## c-Si (111) surface, H-terminated 9.5 Å slab
TPSS results
electron affinity χ: 3.67 eV

## ordered GaTe0.5Se0.5, 2D slab
PBE0@PBE results
remark: doubtful
electron affinity χ: 3.07 eV

## wurtzite BP (P63mc), (10-10) surface, 13.8 Å film
PBE results
electron affinity χ: 4.46 eV

## ordered PbS0.5Se0.5 (10-10) surface (R-3m), 6.1 Å thick film
PBEsol results
electron affinity χ: 4.23 eV